Within DFT (r2SCAN), the kesterite SnBeCu2Se4 (103) surface (a half-occupied layer of Sn termination above Se) is found to have a mean E_surf of 0.54 J/m2 and an average of the principal surface stresses (mean of both faces, tension positive) of 0.8 N/m.
the Zn3P2S8 (001) surface in #118 (a half-occupied layer of Zn termination above Zn and 2 S) was studied in DFT (r2SCAN), where its mean E_surf equals 0.43 J/m2, its E − E_VBM of occupied surface states equals 0.73 eV, its surface LUMO depth below the bulk conduction band minimum equals 0.22 eV and its average of the principal surface stresses (mean of both faces, tension positive) equals -0.2 N/m.
Within DFT (r2SCAN), the Ta3FeS6 (10-10) surface in #182 (Ta2S4 termination above FeTa2S4 and, on the other side, FeTa2S4 termination above FeTa2S4) is found to have a mean E_surf of 1.45 J/m2 and an average of the principal surface stresses (mean of both faces, tension positive) of -0.2 N/m.
the Fe4NbTi (111) surface in #216 (Ti termination above 3 Fe and, on the other side, Fe termination above Nb) was studied in DFT (r2SCAN), where its mean E_surf equals 2.82 J/m2 and its average of the principal surface stresses (mean of both faces, tension positive) equals 1.8 N/m.
Within DFT (r2SCAN), the ordered Ba0.5Ca0.5AuIn (0001) surface in #164 (AuIn termination above Ca and, on the other side, Ba termination above AuIn) is found to have a mean E_surf of 0.68 J/m2 and an average of the principal surface stresses (mean of both faces, tension positive) of 0.3 N/m.
Within DFT (r2SCAN), the Cu3PSe4 (101) surface in #121 (a half-occupied layer of Cu termination above Se and Cu) is found to have a mean E_surf of 0.34 J/m2 and an average of the principal surface stresses (mean of both faces, tension positive) of -0.3 N/m.
The (110) surface of Zn2SiO5 in Imm2 (ending in half a plane of O over ZnO) was studied in DFT (r2SCAN), where its mean E_surf equals 1.05 J/m2 and its average of the principal surface stresses (mean of both faces, tension positive) equals -0.3 N/m.
the LiO8 (11-20) surface in #166 (LiO4 termination above 4 O and, on the other side, 4 O termination above LiO4) was studied in DFT (r2SCAN), where its mean E_surf equals 0.16 J/m2 and its average of the principal surface stresses (mean of both faces, tension positive) equals 0.0 N/m.